Calculations on HfZrO<sub>4</sub> (HZO) (I4<sub>1</sub>/a) with SevenNet-l3i5+D3(BJ) (machine-learned potential) yield a shear modulus (Hill average) of 57.68 GPa, a Young's modulus (Hill average) of 156.1 GPa, an energy relative to the Pmmn structure of -1.61 meV/atom and a Poisson's ratio (Hill average) of 0.353.
Calculations on Ge5SiN8 (Pm) (-3.6% biaxial strain in the (001) plane) with PBEsol yield a volume of 12 Å³ per atom.
With PET-OMat-S (machine-learned potential), we obtain for Co<sub>6</sub>Pd (C2/m) (-3% biaxial strain in the (100) plane, other dimensions held) an energy relative to the unstrained cell of 20.08 meV/atom and a mean in-plane stress, positive in tension of -7.546 GPa.
With PBEsol, we obtain for K<sub>4</sub>AlTaCl<sub>12</sub> (R-3m) (+0.8% biaxial strain in the (10-10) plane) a lattice constant a of 6.895 Å, a lattice constant c of 34.82 Å, a density of 2.727 g/cm³, a mean distance to the nearest neighbour of 2.511 Å, a shortest distance from K to its first shell of neighbours of 3.054 Å and a longest distance from K to its first shell of neighbours of 3.503 Å.